Computed values

HSE06 hybrid DFT run on BaNiSi₂ [#160] finished: density of states N(E) averaged over approximately EF ± 0.2 eV = 0.306 states/eV per atom, Fermi-surface average of vF = 4.423 10⁵ m/s
HSE06 hybrid DFT run on RhPd₂Sn [#123], fixed RhNi₂Sn cell finished: density of states N(E) averaged over approximately EF ± 0.2 eV = 0.572 states/eV per atom, Fermi-surface average of vF = 4.347 10⁵ m/s
HSE06 hybrid DFT run on NiW3B4 [Cm], +5.4% shear strain between [100] and [010] finished: density of states N(E) averaged over approximately EF ± 0.2 eV = 0.239 states/eV per atom, strain energy = 19.31 meV per atom, τ = 11.59 GPa
HSE06 hybrid DFT run on Al₂BiPTe₄ [#10] finished: density of states N(E) averaged over approximately EF ± 0.2 eV = 0.320 states/eV per atom
r2SCAN meta-GGA run on V2GeN [P63/mmc], on the lattice of Ti2GeN finished: density of states N(E) averaged over approximately EF ± 0.2 eV = 0.977 states/eV per atom
DFT-LDA run on Mo₃N₂ [#166] finished: density of states N(E) averaged over approximately EF ± 0.2 eV = 0.542 states/eV per atom
HSE03 run on Ti₂CGe MAX phase [#194], (10-10) biaxial strain, ε = +1% finished: density of states N(E) averaged over approximately EF ± 0.2 eV = 0.320 states/eV per atom, strain energy = 3.172 meV per atom, direction-averaged in-plane stress σip (positive for tension) = 3.784 GPa
HSE06 hybrid DFT run on TiNb₅N₃ [#8] finished: density of states N(E) averaged over approximately EF ± 0.2 eV = 0.262 states/eV per atom
MS1 run on Hf₂TaNbGe₂ [#115] finished: density of states N(E) averaged over approximately EF ± 0.2 eV = 0.357 states/eV per atom
LAK run on In2Al2PSb3 [R3m], -1% biaxial strain in the (0001) plane finished: density of states N(E) averaged over approximately EF ± 0.2 eV = 0.028 states/eV per atom
DFT (PBEsol) run on Ba₂Cd₂Au₄ZnAg [#21] (remark: doubtful) finished: density of states N(E) averaged over approximately EF ± 0.2 eV = 0.400 states/eV per atom
DFT (PBEsol) run on ZrRuRh2B [P4/mmm] finished: density of states N(E) averaged over approximately EF ± 0.2 eV = 0.585 states/eV per atom, Voigt–Reuss–Hill shear modulus = 123.6 GPa, VRH Young's modulus = 317.8 GPa, C11 = 475.6 GPa, C12 = 127.9 GPa, C13 = 136.3 GPa
MS1 run on AgPt [#129] finished: density of states N(E) averaged over approximately EF ± 0.2 eV = 0.894 states/eV per atom, Fermi-surface average of vF = 3.980 10⁵ m/s
MS-B86bl run on TaPd [#129], uniaxial strain ∥ [100]: +0.8% finished: density of states N(E) averaged over approximately EF ± 0.2 eV = 0.509 states/eV per atom, Fermi-surface average of vF = 4.728 10⁵ m/s, strain energy = 0.374 meV per atom, axial stress under uniaxial loading (tensile positive) = 0.876 GPa
MS1 run on Pt₂Zn₂Si [#164], fixed Pt₂Zn₂Ge cell finished: density of states N(E) averaged over approximately EF ± 0.2 eV = 0.320 states/eV per atom
r2SCAN meta-GGA run on Rb₂CdF₆ [#225] (remark: doubtful: a missing or small moment may come from starting with too little spin, or none) finished: density of states N(E) averaged over approximately EF ± 0.2 eV = 0.980 states/eV per atom
r2SCAN meta-GGA run on CaMgPb [P4/nmm], at 2 GPa finished: density of states N(E) averaged over approximately EF ± 0.2 eV = 0.086 states/eV per atom
r2SCAN meta-GGA run on WV [Fd-3m] finished: density of states N(E) averaged over approximately EF ± 0.2 eV = 0.911 states/eV per atom, Drude ħω_p (rms average over x, y and z) = 7.299 eV, product of resistivity and electron mean free path, averaged over directions = 5.780 10⁻¹⁶ Ω m²
r2SCAN meta-GGA run on HfTaNb [#74], fixed HfTaW cell finished: density of states N(E) averaged over approximately EF ± 0.2 eV = 1.722 states/eV per atom, Drude ħω_p (rms average over x, y and z) = 4.291 eV, product of resistivity and electron mean free path, averaged over directions = 7.997 10⁻¹⁶ Ω m²
r2SCAN meta-GGA run on TaZr2MoP4 [Pmm2] finished: density of states N(E) averaged over approximately EF ± 0.2 eV = 0.590 states/eV per atom
r2SCAN meta-GGA run on TiVMoIr [#216] finished: density of states N(E) averaged over approximately EF ± 0.2 eV = 0.313 states/eV per atom, Fermi-surface average of vF = 3.532 10⁵ m/s, Drude ħω_p (rms average over x, y and z) = 2.857 eV, product of resistivity and electron mean free path, averaged over directions = 27.97 10⁻¹⁶ Ω m²
r2SCAN+rVV10 run on TaTi₄Al₅ [#123] finished: density of states N(E) averaged over approximately EF ± 0.2 eV = 0.718 states/eV per atom
optB88-vdW run on YCoP₂ [#119] finished: density of states N(E) averaged over approximately EF ± 0.2 eV = 0.715 states/eV per atom, Fermi-surface average of vF = 3.180 10⁵ m/s
rVV10 run on HfZrTiTeSe₅ [#1], fixed HfZrTiTeS₅ cell finished: density of states N(E) averaged over approximately EF ± 0.2 eV = 0.259 states/eV per atom
DFT (PBEsol) run on TiAg2 [P6/mmm] finished: density of states N(E) averaged over approximately EF ± 0.2 eV = 0.826 states/eV per atom, Fermi-surface average of vF = 3.842 10⁵ m/s, Voigt–Reuss–Hill shear modulus = 43.12 GPa, VRH Young's modulus = 116.6 GPa, relative energy E_rel (reference: P4/nmm structure) = 85.35 meV per atom, Poisson's ratio νH in the Hill approximation = 0.352
r2SCAN+SOC run on BaZn [#221] finished: density of states N(E) averaged over approximately EF ± 0.2 eV = 0.757 states/eV per atom, Fermi-surface average of vF = 6.225 10⁵ m/s
DFT (PBEsol) run on HfTiAu2 [P4mm], -0.75% biaxial strain in the (001) plane finished: density of states N(E) averaged over approximately EF ± 0.2 eV = 0.514 states/eV per atom, Fermi-surface average of vF = 4.411 10⁵ m/s, strain energy = 1.161 meV per atom, direction-averaged in-plane stress σip (positive for tension) = -1.498 GPa
DFT-LDA run on La₂YO₃ [#164], (0001) biaxial strain, ε = -2.4% finished: density of states N(E) averaged over approximately EF ± 0.2 eV = 0.436 states/eV per atom, strain energy = 10.96 meV per atom, direction-averaged in-plane stress σip (positive for tension) = -4.770 GPa
HISS+SOC run on NiTe [#63], fixed PtTe cell finished: density of states N(E) averaged over approximately EF ± 0.2 eV = 0.486 states/eV per atom, Fermi-surface average of vF = 5.694 10⁵ m/s
HSE12s run on SrAuZnSi₂ [#119] finished: density of states N(E) averaged over approximately EF ± 0.2 eV = 0.187 states/eV per atom, Voigt–Reuss–Hill shear modulus = 55.00 GPa, VRH Young's modulus = 134.5 GPa, C11 = 149.1 GPa, C12 = 34.02 GPa, C13 = 50.04 GPa
HISS run on ScNi4In [F-43m] finished: density of states N(E) averaged over approximately EF ± 0.2 eV = 0.483 states/eV per atom
DFT-LDA run on Zr3Ga [Pm-3n], on the lattice of Ti3Ga finished: density of states N(E) averaged over approximately EF ± 0.2 eV = 0.929 states/eV per atom